DFT results

O₁₂P₃SbZr [R3c]
functional: DFT-HSE06
calculated energy band gap: 4.40 eV

CoDy₃GaSe₇ [P6₃]
functional: r2SCAN shifted to the HSE06 gap
remark: 4f levels left out
calculated absorption onset energy minus bandgap: 0.00 eV
photon energy at which the direct absorption coefficient reaches 10 μm⁻¹: 3.26 eV
optical absorption coefficient for vertical transitions at a wavelength of 589 nm: 0.00 per μm
ideal solar cell efficiency η (thickness L = 0.5 μm, direct absorption): 16.0 %

Ba₂CuPaS₅ [Cmc2₁]
functional: r2SCAN+rVV10
energy separation between the two highest valence bands: 0.11 eV

NbP₁₂Ru₂ [C2/c]
functional: DFT-r2SCAN
absolute value of the nuclear quadrupole coupling constant of ruthenium: 68.8 MHz
Ru NQR frequency ν_NQR (highest line): 19.2 MHz